First-principles data

crystal	symmetry	case	theory	remark	magnetic moment per atom [Bohr magnetons per atom]
NbTiO4 (001) surface	P21/c, No. 14	d_slab = 10.2 Å	PBE	doubtful	0.16